Simulation summary

At the AM05 level, a neutral missing indium atom in In<sub>4</sub>Ba<sub>9</sub> (space group P-1, #2) (26-atom simulation cell, In-rich chemical potentials) (remark: doubtful: it includes the strain energy of another functional's geometry) shows a ΔE<sub>f</sub> of 2.07 eV.
According to DFT (PBEsol), a neutral La interstitial in La2Pd6Sn (space group P-3) (27-atom cell, from the pure elements) has a ΔE<sub>f</sub> of 2.55 eV.